Computed values

[HSE06-D3(BJ)//r2SCAN+rVV10 with a ωB97M-V cluster correction] β-Si3N4(0001) surface with 6.0 NH2/nm² and 6.0 NH/nm², reaction N-TaCl4* + N2H4 → N-TaCl3(NHNH2)* + HCl (co-reactant's ligand exchange; following N-H* + TaCl5 → N-TaCl4* + HCl; the grafted Ta is bonded to one N of the surface; one surface proton has also moved), 1.50 nm² cell (remark: not checked against measurements): adsorption energy before reaction (negative if bound) = -0.99 eV